formula; space group; case; method; remark; result
YLuTi2N2O4; C2, monoclinic; -; r2SCAN+D3(BJ)-ATM; -; electron band mass 0.84 m0
Ni2AuCd; P4/mmm; +1% uniaxial strain along [100]; BEEF-vdW; -; lowest zone-centre optic mode frequency (negative when imaginary) 69.75 cm⁻¹
Al5P3Se3; Pmm2, orthorhombic; -; MACE-MPA-0 (machine-learned potential); -; formation energy per atom -0.72 eV per atom
Rb4HCl3; Cmmm, orthorhombic; -; MACE-MPA-0 (machine-learned potential); -; volume 35.0 A^3/atom
Ta3W2Mo; Cmmm; -; hybrid DFT (HSE06); -; computed electronic band gap 0.00 eV
BaMgCu; P-6m2, hexagonal; -; BLYP; -; formation energy per atom -0.16 eV per atom
CoPdGe2Si2; R-3m, rhombohedral; -; hybrid DFT (HSE06); -; volume 15.0 A^3/atom
SnBr2I2; C2/c, monoclinic; at 1.5 GPa; DFT (LDA); -; computed electronic band gap 1.59 eV
Cd4ZnS4Te; I-4m2, tetragonal; -; DFT-PBEsol; -; "C13 51.71 GPa; C33 72.25 GPa; C44 23.02 GPa; ν_VRH 0.362; longitudinal sound speed in the polycrystalline material 4.039 km s⁻¹; vt (polycrystal) 1.878 km s⁻¹"
PtNi2Si4; R-3m, rhombohedral; at 3 GPa; hybrid DFT (HSE06); -; lowest zone-centre optic mode frequency (negative when imaginary) 76.26 cm⁻¹
Rh4Cu; I4/m, tetragonal; -; PET-OMat-S (machine-learned potential); -; B0 220 GPa
Mg2Ta2IBr7; Cm, monoclinic; -; r2SCAN+D3(BJ); -; formation energy per atom -1.16 eV per atom
Ni3InAl2; P4/mmm, tetragonal; -; HSE12s; -; computed electronic band gap 0.00 eV
HfW3Se7Te; P3m1, trigonal; -; MS1; doubtful: it includes the strain energy of another functional's geometry; formation energy per atom -0.55 eV per atom
B3N2P; I-4m2, tetragonal; -; PET-MAD-S 1.6 (machine-learned potential); -; lowest zone-centre optic mode frequency (negative when imaginary) 374.2 cm⁻¹
Ti3ZnIn2; P4/mmm, tetragonal; -; HSE03; -; electronic DOS in a window of about ±0.4 eV centered on the Fermi energy 0.701 states/eV per atom
ZnCd4In2S8; I-4m2, tetragonal; -; PET-OMAD-S (machine-learned potential); -; "Voigt–Reuss–Hill shear modulus 18.90 GPa; Young's modulus (Voigt–Reuss–Hill average) 49.88 GPa; C11 73.04 GPa; C12 23.36 GPa; C13 40.09 GPa; C33 62.78 GPa"
ScIn4N5; I4/m, tetragonal; -; DFT (r2SCAN); without LO-TO splitting; highest-frequency Γ mode without LO–TO splitting 520 cm⁻¹
TiNb2RuN4; P-3m1, trigonal; -; DFT-PBEsol; without LO-TO splitting; highest-frequency Γ mode without LO–TO splitting 594 cm⁻¹
LaHBrI; R3m, rhombohedral; at 1.5 GPa; rVV10; -; volume 26.6 A^3/atom
KLiSeO4; F-43m, cubic; -; hybrid DFT (HSE06); -; "ρ 2.407 g/cm³; average nearest-neighbor distance ⟨dNN⟩ 1.909 Å; a-axis length 8.049 Å; K-site bond length averaged over the 16 nearest neighbours 3.390 Å"
YRu2AsSi; I4mm, tetragonal; -; DFT (r2SCAN); -; resistivity ρ at 300 K 14.2 μΩ·cm
Cd7S5Te2; R3m, rhombohedral; -; DFT (LDA); doubtful: it includes the strain energy of another functional's geometry; formation energy per atom -0.54 eV per atom
InB3As4; P-4m2, tetragonal; -; DFT-PBEsol; -; electronic DOS in a window of about ±0.2 eV centered on the Fermi energy 0.072 states/eV per atom
alpha-Mg; -; -2.4% uniaxial strain along [11-20]; hybrid DFT (HSE06); -; "electronic DOS in a window of about ±0.2 eV centered on the Fermi energy 0.366 states/eV per atom; average Fermi velocity 10.29 10⁵ m/s"
Cs2Sn2Br5Cl; Pmc21, orthorhombic; -; PET-OMAD-S+D3(BJ) (machine-learned potential); -; "Voigt–Reuss–Hill shear modulus 8.19 GPa; Young's modulus (Voigt–Reuss–Hill average) 21.47 GPa; highest Γ-point phonon frequency of the simulation cell 185.5 cm⁻¹; ν_VRH 0.310; longitudinal sound speed in the polycrystalline material 2.504 km s⁻¹; vt (polycrystal) 1.313 km s⁻¹"
Rb3TaO8; I-42m, tetragonal; -; SCAN; -; computed electronic band gap 3.86 eV
AlGa3P2Sb2; C2, monoclinic; -3% biaxial strain in the (100) plane; DFT-PBEsol; without LO-TO splitting; highest-frequency Γ mode without LO–TO splitting 438 cm⁻¹
YCuOSe; P4/nmm; at 5 GPa; N12; -; static dielectric constant ε0 17.0
SrNiSiN; P4/nmm, tetragonal; on the lattice of SrNiGeN; HSEsol+SOC; -; computed electronic band gap 0.00 eV
Pb5Se4Te; R-3m; -; DFT-PBEsol; -; "C33 73.73 GPa; C44 47.34 GPa; ν_VRH 0.261; longitudinal sound speed in the polycrystalline material 3.298 km s⁻¹; vt (polycrystal) 1.877 km s⁻¹; Debye characteristic temperature from elastic data 201.4 K"
Rh; P63/mmc, hexagonal; -1% biaxial strain in the (0001) plane; GFN1-xTB (tight binding); -; "E(ε) − E(0) 2.017 meV atom⁻¹; average in-plane stress (σxx + σyy)/2 (tensile > 0) -3.300 GPa"